Computed values

M-phase (P21/c) Hf0.5Zr0.5O2 (001) film with 6 layers of metal ions and vacuum on both sides, Hf and Zr in alternate planes, 2×1 cell, bare, doped with 1 Sr for Hf and 1 O vacancy per 53 Å² cell, dopants in the second cation layer at the face with the lower vacuum level before doping; LDA on r²SCAN+rVV10 geometries (remark: not checked against measurements; includes a lasting rearrangement of the host); dopant solution energy (rocksalt SrO consumed, monoclinic HfO2 formed) 0.216 eV per Sr; vacuum-level shift on doping at the face where the level was initially higher minus that at the face where it was initially lower 0.43 eV
unsupported ultrathin film of rutile-phase TiO2 (P42/mnm) consisting of 6 cation planes parallel to (110), 2×1 cell, bare, doped with 1 Sr for Ti and 1 O vacancy per 38 Å² cell, dopants in the middle layers; r²SCAN on r²SCAN+rVV10 geometries (remark: not checked against measurements); solution energy (taking up rock-salt SrO and giving off rutile TiO2) 1.017 eV per Sr; unsigned change in vacuum-level step relative to the undoped film 0.53 eV
a free-standing (101) film of 6 cation layers cut from tetragonal (P42/nmc) ZrO2, indexed on a 3.6 × 3.6 × 5.2 Å cell, with 2 H2O taken up on each face, doped with 1 Sr for Zr and 1 O vacancy per 45 Å² cell, dopants in the middle layers; r²SCAN on r²SCAN+rVV10 geometries (remark: not checked against measurements; includes a rearrangement of a face); dopant solution energy (rocksalt SrO consumed, monoclinic ZrO2 formed) 0.487 eV per Sr